DFT results

Q: What does HSE06 give for a complex of a Mg substitutional on Ti and an Y substitutional on Ti (Mg$_\text{Ti}$–Y$_\text{Ti}$) in anatase (titania) (remark: the host may rearrange around Mg_Ti–Y_Ti(0))?
A: The defect magnetic moment μ in the q = 0 state is 1 μB.

Task: estimate the HSE06 result for a complex of an O substitutional on S and a P substitutional on S (O$_\text{S}$–P$_\text{S}$) in 2H-molybdenum disulphide.
Answer: defect magnetic moment μ in the q = 0 state 1 μB and defect magnetic moment μ in the q = -1 state 0 μB